LaMnSb3 (space group Pbcm) | r2SCAN+rVV10 | mean Bader basin volume V_Bader of La 23.0 Å3 | mean Bader basin volume V_Bader of Mn 13.3 Å3 | mean Bader basin volume V_Bader of Sb 31.2 Å3
AgIn2SbO6 (space group R3) | r2SCAN meta-GGA | mean Bader basin volume V_Bader of Ag 18.0 Å3 | mean Bader basin volume V_Bader of In 12.0 Å3 | mean Bader basin volume V_Bader of Sb 9.4 Å3 | mean Bader basin volume V_Bader of O 13.2 Å3
C14H6AgN7O3 (space group Cm) | r2SCAN+rVV10 | mean Bader basin volume V_Bader of Ag 20.8 Å3 | mean Bader basin volume V_Bader of C 9.8 Å3 | mean Bader basin volume V_Bader of O 15.9 Å3 | mean Bader basin volume V_Bader of N 17.4 Å3 | mean Bader basin volume V_Bader of H 5.4 Å3
RbNaThSe3 (space group P2_1/m) | r2SCAN+rVV10 | mean Bader basin volume V_Bader of Rb 27.6 Å3 | mean Bader basin volume V_Bader of Na 10.5 Å3 | mean Bader basin volume V_Bader of Th 22.6 Å3 | mean Bader basin volume V_Bader of Se 40.8 Å3
CaInUCl6 (space group P-31c) | r2SCAN+U | mean Bader basin volume V_Bader of Ca 13.3 Å3 | mean Bader basin volume V_Bader of In 33.5 Å3 | mean Bader basin volume V_Bader of U 22.0 Å3 | mean Bader basin volume V_Bader of Cl 36.8 Å3
LiScAs2O7 (space group C2) | r2SCAN meta-GGA | mean Bader basin volume V_Bader of Li 3.7 Å3 | mean Bader basin volume V_Bader of Sc 8.3 Å3 | mean Bader basin volume V_Bader of As 7.4 Å3 | mean Bader basin volume V_Bader of O 15.7 Å3
dititanium trisulfide (Ti2S3) (space group P2_1/m) | r2SCAN meta-GGA | mean Bader basin volume V_Bader of Ti 9.3 Å3 | mean Bader basin volume V_Bader of S 23.6 Å3
GaPTeS3 (space group P1) | r2SCAN+rVV10 | mean Bader basin volume V_Bader of Ga 14.1 Å3 | mean Bader basin volume V_Bader of P 12.9 Å3 | mean Bader basin volume V_Bader of Te 37.5 Å3 | mean Bader basin volume V_Bader of S 28.8 Å3
CsAgUSe3 (space group Cmcm) | r2SCAN+rVV10 | mean Bader basin volume V_Bader of Cs 37.0 Å3 | mean Bader basin volume V_Bader of Ag 20.7 Å3 | mean Bader basin volume V_Bader of U 20.7 Å3 | mean Bader basin volume V_Bader of Se 34.0 Å3
In3AsSe2S (space group Pmn2_1) | r2SCAN+rVV10 | mean Bader basin volume V_Bader of In 21.3 Å3 | mean Bader basin volume V_Bader of As 31.7 Å3 | mean Bader basin volume V_Bader of Se 35.9 Å3 | mean Bader basin volume V_Bader of S 31.5 Å3
SrLa2Zn3 (space group P4/mmm) | r2SCAN meta-GGA | mean Bader basin volume V_Bader of Sr 21.9 Å3 | mean Bader basin volume V_Bader of La 25.9 Å3 | mean Bader basin volume V_Bader of Zn 30.2 Å3
HfZr12Al3 (space group P4/mmm) | r2SCAN meta-GGA | mean Bader basin volume V_Bader of Hf 25.0 Å3 | mean Bader basin volume V_Bader of Zr 20.5 Å3 | mean Bader basin volume V_Bader of Al 24.9 Å3
MgZr3Co2 (space group P4/mmm) | r2SCAN meta-GGA | mean Bader basin volume V_Bader of Mg 8.9 Å3 | mean Bader basin volume V_Bader of Zr 20.7 Å3 | mean Bader basin volume V_Bader of Co 19.9 Å3
GaC4N2H4I3 (space group P-1) | r2SCAN+rVV10 | mean Bader basin volume V_Bader of Ga 14.2 Å3 | mean Bader basin volume V_Bader of C 9.9 Å3 | mean Bader basin volume V_Bader of N 14.8 Å3 | mean Bader basin volume V_Bader of H 6.1 Å3 | mean Bader basin volume V_Bader of I 52.6 Å3
Nb4V2Si5 (space group Ibam) | r2SCAN meta-GGA | mean Bader basin volume V_Bader of Nb 14.3 Å3 | mean Bader basin volume V_Bader of V 10.4 Å3 | mean Bader basin volume V_Bader of Si 16.5 Å3
SnMoO2 (space group P2/c) | r2SCAN+U+rVV10 | mean Bader basin volume V_Bader of Sn 22.9 Å3 | mean Bader basin volume V_Bader of Mo 12.5 Å3 | mean Bader basin volume V_Bader of O 12.3 Å3
Rh4Al21 (space group Cmce) | r2SCAN meta-GGA | mean Bader basin volume V_Bader of Rh 36.6 Å3 | mean Bader basin volume V_Bader of Al 12.6 Å3
B-type holmium sesquioxide | r2SCAN meta-GGA | mean Bader basin volume V_Bader of Ho 13.0 Å3 | mean Bader basin volume V_Bader of O 13.7 Å3
β-disilver carbonate | r2SCAN meta-GGA | mean Bader basin volume V_Bader of Ag 18.4 Å3 | mean Bader basin volume V_Bader of C 3.0 Å3 | mean Bader basin volume V_Bader of O 12.4 Å3
V4O7F5 (space group P1) | r2SCAN+U | mean Bader basin volume V_Bader of V 6.6 Å3 | mean Bader basin volume V_Bader of O 14.3 Å3 | mean Bader basin volume V_Bader of F 13.3 Å3
Ba2NH (space group R-3m) | r2SCAN meta-GGA | mean Bader basin volume V_Bader of Ba 29.0 Å3 | mean Bader basin volume V_Bader of N 20.6 Å3 | mean Bader basin volume V_Bader of H 17.4 Å3
NaZn(CO3)(OH) (space group Pc) | r2SCAN meta-GGA | mean Bader basin volume V_Bader of Na 8.6 Å3 | mean Bader basin volume V_Bader of Zn 10.4 Å3 | mean Bader basin volume V_Bader of H 1.6 Å3 | mean Bader basin volume V_Bader of C 3.1 Å3 | mean Bader basin volume V_Bader of O 15.0 Å3
BaRh3Si6 (space group Cmcm) | r2SCAN meta-GGA | mean Bader basin volume V_Bader of Ba 25.6 Å3 | mean Bader basin volume V_Bader of Rh 18.5 Å3 | mean Bader basin volume V_Bader of Si 15.7 Å3
Cs2Bi2SnS6 (space group C2/m) | r2SCAN+rVV10 | mean Bader basin volume V_Bader of Cs 37.2 Å3 | mean Bader basin volume V_Bader of Bi 22.2 Å3 | mean Bader basin volume V_Bader of Sn 14.8 Å3 | mean Bader basin volume V_Bader of S 31.4 Å3